Computed values

[HSE06+rVV10 on r2SCAN+rVV10 geometries] isolated Ta atom on substrate-free 1H-MoS2 single layer with a same-side S vacancy pair on nearest-neighbour sites of the upper face (remark: not checked against measurements; from below, a trap on the path costs more to leave; leaving the opening costs more; this method shows no barrier at that structure): ΔE‡ for upward passage through the sheet, relative to the landing site on the lower face = -0.12 eV
[rev-vdW-DF2 on r2SCAN+rVV10 geometries] one Sb atom on free-standing pristine monolayer h-BN (remark: not checked against measurements; assumes that the spin changes freely): barrier to cross the sheet from its landing position = 9.30 eV
[rev-vdW-DF2 on r2SCAN+rVV10 geometries] one Li atom on free-standing monolayer h-BN with a single B vacancy, at 2% biaxial tension (remark: not checked against measurements; leaving the opening costs more): barrier to cross the sheet from its landing position = 1.33 eV
[RPBE on r2SCAN+rVV10 geometries] one W atom on free-standing monolayer 1H-MoSe2 with a vacancy of one Mo and three of its Se neighbours (cut from the upper face) (remark: not checked against measurements; assumes that the spin changes freely; leaving the opening costs more): Eb(top→bottom) through the sheet, referenced to the landing site = 2.33 eV, ΔE‡ for upward passage through the sheet, relative to the landing site on the lower face = 2.69 eV
[r2SCAN+rVV10] one Sr atom on free-standing monolayer h-BN with a 21.8° tilt boundary of pentagons and heptagons, with B-B bonds (remark: not checked against measurements; assumes that the spin changes freely): Eb(top→bottom) through the sheet, referenced to the landing site = 6.65 eV, ΔE‡ for upward passage through the sheet, relative to the landing site on the lower face = 6.67 eV
[r2SCAN+rVV10] one Cr atom on substrate-free graphene with a complex of one C vacancy and 3 N substitutionals on its rim sites (remark: not checked against measurements; the saddle is unconfirmed; leaving the opening costs more): barrier to cross the sheet from its landing position = 1.95 eV
[RPBE on r2SCAN+rVV10 geometries] one In atom on free-standing monolayer 1H-MoS2 with one S vacancy in the upper face, at 4% biaxial tension (remark: not checked against measurements; assumes that the spin changes freely): Eb(top→bottom) through the sheet, referenced to the landing site = 4.55 eV, ΔE‡ for upward passage through the sheet, relative to the landing site on the lower face = 4.50 eV
[rev-vdW-DF2 on r2SCAN+rVV10 geometries] one Rh atom on free-standing monolayer h-BN with a single B vacancy, at 4% biaxial tension (remark: not checked against measurements; leaving the opening costs more): barrier to cross the sheet from its landing position = 1.47 eV